DFT results

Al<sub>2</sub>Ru<sub>5</sub>Nb<sub>2</sub>Ti (P4/mmm, tetragonal)
functional: DFT (LDA)
near-Fermi-level density of states (DOS, window half-width ≈ 0.2 eV): 0.444 states/eV per atom

AlGeP (P3m1, trigonal)
functional: DFT-PBEsol
formation energy: -0.3 eV/atom